DFT results

Formula	Space group	System	Theory	Remark	Result
amorphous gallium-zinc oxide (2:1 Ga:Zn)	-	O atom (neighbours Zn at 1.88 Å (which has 4 O), Zn at 1.91 Å (4 O), Zn at 1.95 Å (5 O); 2.32 Å from the defect) at an O vacancy (charge 0; the missing O was bonded to 2 Ga and 2 Zn; nearest metals Ga at 1.4 Å, Ga at 1.6 Å, Zn at 2.1 Å, Zn at 2.6 Å and Ga at 3.4 Å)	HSE06 ΔSCF on r2SCAN geometries	not checked against measurements; a learned potential made the glass	core-level O 1s binding-energy shift (relative to its element's mean in the defect-free film) -1.42 eV
pristine rhodium (111) substrate	-	O atom (bonded to C, and to 2 Rh of the surface) of intact adsorbed HCHO, surface coverage 1.01 nm⁻²	r2SCAN ΔSCF on r2SCAN+rVV10 geometries	not checked against measurements	core-level O 1s binding-energy shift (relative to O bonded to C in gaseous HCHO, after adding the adsorbate-free surface's work function) -3.85 eV; initial-state part of the O 1s shift (relative to O bonded to C in gaseous HCHO, after adding the adsorbate-free surface's work function) 1.27 eV; final-state (screening) part of the O 1s shift (relative to O bonded to C in gaseous HCHO, after adding the adsorbate-free surface's work function) -5.12 eV
amorphous In-Ga-Zn oxide (In:Ga:Zn = 3:1:2)	-	O atom (neighbours Ga at 1.88 Å (which has 4 O), Zn at 1.94 Å (4 O), In at 2.13 Å (5 O), In at 2.39 Å (6 O)), defect-free, quenched sample 5	HSE06 ΔSCF on r2SCAN geometries	not checked against measurements; a learned potential made the glass	core-level O 1s binding-energy shift (relative to its element's mean in the defect-free film) 0.19 eV
amorphous indium gallium zinc oxide with an atomic ratio of In:Ga:Zn = 1:3:2	-	O atom (neighbours Ga at 1.87 Å (which has 4 O), Zn at 1.95 Å (4 O), In at 2.15 Å (6 O), In at 2.24 Å (6 O)), quenched structure 2, no defects	HSE06 ΔSCF on r2SCAN geometries	not checked against measurements; a learned potential made the glass	core-level O 1s binding-energy shift (relative to its element's mean in the defect-free film) 0.22 eV
β-gallium(III) oxide	C2/m	N–C complex (N_O–C_O), charge +3, on the O site with 3 Ga at 1.84 to 1.94 Å, atom: O with 1 C at 1.38 Å and 2 Ga at 2.05 Å, 1.4 Å from the defect	PBEsol ΔSCF on r2SCAN geometries	such values missed their lab check	core-level O 1s binding-energy shift (relative to the same site in the perfect crystal) 2.77 eV; core-level O 1s binding-energy shift (relative to the mean over O's sites in the perfect crystal) 2.55 eV
clean (10-10)-oriented AlN surface	-	O atom (in C3H7O; bonded to C, and to Al of the surface) of reacted iPrOH (split into C3H7O (on Al) and H (on N)), surface coverage 1.08 nm⁻²	r2SCAN ΔSCF on r2SCAN+rVV10 geometries	not checked against measurements; other products may be lower	core-level O 1s binding-energy shift (relative to O bonded to H and C in gaseous iPrOH) -3.07 eV; initial-state part of the O 1s shift (relative to O bonded to H and C in gaseous iPrOH) -1.02 eV; final-state (screening) part of the O 1s shift (relative to O bonded to H and C in gaseous iPrOH) -2.05 eV
amorphous indium gallium zinc oxide with an atomic ratio of In:Ga:Zn = 2:1:1	-	O atom (of a hydroxyl; neighbours In at 2.24 Å (which has 6 O), In at 2.39 Å (5 O), In at 2.44 Å (6 O); H at 0.993 Å; 0.99 Å from the defect) at interstitial H (charge -1; as a hydroxyl; nearest metals In at 2.5 Å, In at 2.7 Å, Zn at 2.8 Å, Zn at 2.8 Å and In at 2.9 Å)	LAK ΔSCF on r2SCAN geometries	a learned potential made the glass; the structure isn't a minimum in HSE06; metals trap two of the electrons, and in HSE06 such forms are almost never as stable as charge +1; includes a lasting rearrangement of the glass; without the cell's charged background, about 0.2 eV higher per unit of positive charge	core-level O 1s binding-energy shift (relative to its element's mean in the defect-free film) 1.35 eV
α-cristobalite SiO2(101) surface with 4.9 single silanol groups per nm²	-	O atom (in Br2HHfO; bonded to H and Hf; donating an H bond to O) of the adsorbed product of the step O-HfBr3* + H2O → O-HfBr2(OH)* + HBr (earlier: HfBr4 binds at O-H and loses Br as HBr), surface coverage 0.61 nm⁻²	r2SCAN ΔSCF on r2SCAN+rVV10 geometries	not checked against measurements; the product may have lower forms	core-level O 1s binding-energy shift (relative to O bonded to 2 H in gaseous H2O) -2.96 eV; initial-state part of the O 1s shift (relative to O bonded to 2 H in gaseous H2O) -0.12 eV; final-state (screening) part of the O 1s shift (relative to O bonded to 2 H in gaseous H2O) -2.84 eV
hydroxylated hexagonal La2O3(0001) (10.0 OH/nm²)	-	O atom (in ClMoO2; bonded to Mo, and to La of the surface; accepting an H bond from O) of the adsorbed product of the step O-H* + MoO2Cl2 → O-MoO2Cl* + HCl, surface coverage 0.83 nm⁻²	HSE06 ΔSCF on r2SCAN+rVV10 geometries	not checked against measurements; one of several forms of this termination; the surface is metastable, as it has a lower form; the product may have lower forms; a little less sure, as it converged slowly	core-level O 1s binding-energy shift (relative to O bonded to Mo in gaseous MoO2Cl2) -4.14 eV
bare Si(100) p(2×2) surface with tilted dimers	-	O atom (bonded to C, and to Si of the surface; O-C 1.20 Å, O-surface Si 1.95 Å) of intact adsorbed Mo(CO)6, surface coverage 0.85 nm⁻²	HSE06 ΔSCF on r2SCAN+rVV10 geometries	not checked against measurements; at best metastable, as a reacted form is lower; less sure, as electrons probably drifted into a level that the hole pulls down	core-level O 1s binding-energy shift (relative to O bonded to C in gaseous hexacarbonylmolybdenum) -1.14 eV
HfO2 on Si(001)	-	O atom (bonded to 1 Si at 1.61 Å and 1 Hf at 1.98 Å with an angle of 171°; 1.0 Å into the amorphous HfO2 from the interface) in a stack	PBEsol ΔSCF on HSE06 geometries	atoms' shifts narrowly missed their lab check; one small model of the interface	core-level O 1s binding-energy shift (relative to the mean line inside the amorphous HfO2) -0.05 eV; initial-state part of the O 1s shift (relative to the mean line inside the amorphous HfO2) -0.07 eV; final-state (screening) part of the O 1s shift (relative to the mean line inside the amorphous HfO2) 0.02 eV
amorphous indium gallium zinc oxide with an atomic ratio of In:Ga:Zn = 3:1:1	-	O atom (neighbours Ga at 1.91 Å (which has 4 O), In at 2.16 Å (5 O), In at 2.18 Å (6 O), In at 2.33 Å (6 O); 2.5 Å from the defect) at an O vacancy (charge 0; the missing O was bonded to 3 In and 1 Ga; nearest metals In at 2.1 Å, In at 2.1 Å, Ga at 2.2 Å, In at 2.4 Å and In at 2.6 Å)	r2SCAN ΔSCF	not checked against measurements; a learned potential made the glass; it may ionize in a larger cell	core-level O 1s binding-energy shift (relative to its element's mean in the defect-free film) 0.32 eV
amorphous indium gallium zinc oxide with an atomic ratio of In:Ga:Zn = 1:2:1	-	O atom (neighbours Ga at 1.79 Å (which has 4 O), In at 2.08 Å (5 O), In at 2.31 Å (6 O); 2.77 Å from the defect) at an O vacancy holding one H (charge -1; as H on metal; the missing O was bonded to 1 In and 2 Ga; nearest metals Ga at 1.9 Å, In at 2.5 Å, Ga at 2.7 Å, In at 3.0 Å and In at 3.6 Å)	LAK ΔSCF on r2SCAN geometries	not checked against measurements; a learned potential made the glass; metals trap two of the electrons, and in HSE06 such forms are almost never as stable as charge +1; includes a lasting rearrangement of the glass; without the cell's charged background, about 0.2 eV higher per unit of positive charge	core-level O 1s binding-energy shift (relative to its element's mean in the defect-free film) -0.18 eV
amorphous InGaZnO4 cooled from the melt at 3 K/ps	-	O atom (of a hydroxyl; neighbours Ga at 1.88 Å (which has 4 O), In at 2.18 Å (6 O); H at 0.997 Å; 1.0 Å from the defect) at interstitial H (charge +1; as a hydroxyl; nearest metals Ga at 2.3 Å, In at 2.5 Å, In at 2.8 Å, In at 3.1 Å and Zn at 3.2 Å)	r2SCAN ΔSCF	a learned potential made the glass; without the cell's charged background, about 0.2 eV higher per unit of positive charge	core-level O 1s binding-energy shift (relative to its element's mean in the defect-free film) 1.24 eV
amorphous indium-zinc oxide (1:3 In:Zn)	-	O atom (neighbours Zn at 1.98 Å (which has 4 O), In at 2.06 Å (5 O), Zn at 2.07 Å (4 O), In at 2.17 Å (5 O); 3.47 Å from the defect) at an O vacancy (charge +2; the missing O was bonded to 1 In and 3 Zn; nearest metals Zn at 1.7 Å, In at 2.0 Å, Zn at 2.6 Å, Zn at 3.1 Å and Zn at 3.2 Å)	HSE06 ΔSCF on r2SCAN geometries	not checked against measurements; a learned potential made the glass; without the cell's charged background, about 0.2 eV higher per unit of positive charge	core-level O 1s binding-energy shift (relative to its element's mean in the defect-free film) -0.49 eV
B4 zinc oxide	-	Sn–Sn complex (Sn_Zn–Sn_Zn), charge +2, atom: O with 1 Sn at 2.02 Å and 3 Zn at 2.06 to 2.07 Å, 2.0 Å from the defect	HSE06 ΔSCF on r2SCAN geometries	such values missed their lab check	core-level O 1s binding-energy shift (relative to the perfect crystal) 1.45 eV
interface model of monoclinic HfO2(001) on a-SiO2	-	O atom (bonded to 1 Si at 1.69 Å and 2 Hf at 2.12 Å; 2.8 Å from the defect's centre; 0.1 Å into the monoclinic HfO2 from the interface) at interstitial H (charge -1; 2.3 Å into the amorphous SiO2 from the interface) in a stack	HSE06 ΔSCF	atoms' shifts narrowly missed their lab check; one small model of the interface; includes a wider rearrangement of the stack; atoms move off their sites	core-level O 1s binding-energy shift (relative to the same atom without the defect) 1.38 eV
pristine ruthenium (0001) substrate	-	O atom (bonded to Mo, and to Ru of the surface; one of 2 alike) of intact adsorbed MoO2Cl2, surface coverage 0.99 nm⁻²	PBEsol ΔSCF on r2SCAN+rVV10 geometries	not checked against measurements; partly dissociated, with a bond stretched by over 18%; at best metastable, as a reacted form is lower	core-level O 1s binding-energy shift (relative to O bonded to Mo in gaseous MoO2Cl2, after adding the adsorbate-free surface's work function) -3.25 eV
amorphous Al2O3 on monolayer MoS2	-	O atom (bonded to 2 Al at 1.71 to 1.87 Å with an angle of 90°; 0.0 Å from the defect's centre; 1.3 Å into the amorphous Al2O3 from the interface) at an O dangling bond (backed by one Al) (charge -1; 1.3 Å into the amorphous Al2O3 from the interface) in a stack	HSE06 ΔSCF on HSE06+D3(BJ) geometries	atoms' shifts narrowly missed their lab check; one small model of the interface	core-level O 1s binding-energy shift (relative to the mean line inside the amorphous Al2O3 without the defect) -2.52 eV
Ir(111) with one fcc-bound O atom per four top-layer Ir atoms (2×2 periodicity)	-	O atom (in C2F3O2; bonded to C, and to Ir of the surface; one of 2 alike) of reacted CF3COOH (split into C2F3O2 (on Ir) and H (on O)), surface coverage 0.98 nm⁻²	r2SCAN ΔSCF on r2SCAN+rVV10 geometries	not checked against measurements; other products may be lower	core-level O 1s binding-energy shift (relative to O bonded to C in gaseous CF3COOH, after adding the adsorbate-free surface's work function) -1.95 eV; initial-state part of the O 1s shift (relative to O bonded to C in gaseous CF3COOH, after adding the adsorbate-free surface's work function) 1.46 eV; final-state (screening) part of the O 1s shift (relative to O bonded to C in gaseous CF3COOH, after adding the adsorbate-free surface's work function) -3.41 eV
clean (100)-oriented TiN surface	-	O atom (bonded to C, and to Ti of the surface) of intact adsorbed acetic acid, surface coverage 0.86 nm⁻²	RPBE ΔSCF on r2SCAN+rVV10 geometries	not checked against measurements	core-level O 1s binding-energy shift (relative to O bonded to C in gaseous AcOH, after adding the adsorbate-free surface's work function) -2.95 eV
Al0.25Ga0.75N(0001) with an overlayer of Al2O3	-	O atom (bonded to 3 Al at 1.84 to 1.90 Å; 3.0 Å from the defect's centre; 5.3 Å into the amorphous Al2O3 from the interface at the Ga face (0001) of Al0.25Ga0.75N) at an O vacancy (charge 0; 4.8 Å into the amorphous Al2O3 from the interface at the Ga face (0001) of Al0.25Ga0.75N) in a stack	HSE06 ΔSCF	atoms' shifts narrowly missed their lab check; one small model of the interface; the glass has partly ordered; atoms move off their sites	core-level O 1s binding-energy shift (relative to the same atom without the defect) -0.35 eV
baddeleyite-type hafnia	-	H–vacancy complex (H_i–V_Hf), charge -3, atom: O with 1 H at 0.99 Å and 2 Hf at 2.07 to 2.15 Å, 1.0 Å from the defect	PBEsol ΔSCF on r2SCAN geometries	such values missed their lab check	core-level O 1s binding-energy shift (relative to the same site in the perfect crystal) 0.41 eV; core-level O 1s binding-energy shift (relative to the mean over O's sites in the perfect crystal) 0.18 eV
amorphous indium-gallium oxide (2:1 In:Ga)	-	O atom (neighbours Ga at 1.91 Å (which has 4 O), Ga at 1.97 Å (5 O), In at 2.23 Å (5 O), In at 2.26 Å (5 O); 2.9 Å from the defect) at an O vacancy (charge +2; the missing O was bonded to 2 In and 1 Ga; nearest metals Ga at 1.8 Å, In at 2.5 Å, In at 2.6 Å, In at 2.9 Å and In at 3.4 Å)	LAK ΔSCF on r2SCAN geometries	not checked against measurements; a learned potential made the glass; includes a lasting rearrangement of the glass; without the cell's charged background, about 0.2 eV higher per unit of positive charge	core-level O 1s binding-energy shift (relative to its element's mean in the defect-free film) 0.39 eV